Calculated properties

| compound | space group | functional | result |
|---|---|---|---|
| hexagonal technetium(III) bromide | P63/mcm | r²SCAN with spin–orbit coupling | Tc orbital moment for magnetization along the b axis 0.056 μB; Br orbital moment for magnetization along the b axis 0.005 μB; μ_orb of Tc (spins ∥ [210]) 0.018 μB; μ_orb of Br (spins ∥ [210]) 0.005 μB |
| orthorhombic Fe5Pd6Au | Immm | r²SCAN with spin–orbit coupling | Au orbital moment for magnetization along the b axis 0.038 μB |
| orthorhombic Ti5TaFe6 | Cmmm | r²SCAN with spin–orbit coupling | orbital moment per Ta atom (M ∥ c) -0.011 μB; Ta orbital moment for magnetization along the b axis -0.010 μB |
| tetragonal MnRh6Ga | P4/mmm | r²SCAN with spin–orbit coupling | orbital moment per Mn atom (M ∥ c) 0.025 μB; orbital magnetic moment of manganese with spins along the a axis 0.028 μB |